First-principles data

## low-density amorphous InGaZnO$_{4}$ (4.75 g/cm³), O atom (bonded to 1 In and 2 Zn; 2.65 Å from the defect) at an O vacancy holding two H (charge +2; as one H on metal and a hydroxyl; the missing O was bonded to 2 In and 1 Zn; nearest metals In at 2.0 Å, Zn at 2.5 Å, Zn at 2.8 Å, Zn at 3.7 Å and Ga at 4.0 Å)
LAK on r2SCAN geometries results
remark: such values missed their lab check; a learned potential made the glass; includes a lasting rearrangement of the glass
¹⁷O QCC (C_Q): 4.83 MHz